DFT results

Within LAK on r²SCAN geometries, a Zn atom (bonded to 4 O at 1.93 to 2.00 Å) in amorphous InGaZnO4 cooled from the melt at 270 K/ps (defect-free, quenched sample 7) (remark: such values missed their lab check; a learned potential made the glass) is found to have a nuclear quadrupole coupling constant C_Q of ⁶⁷Zn of 12.3 MHz.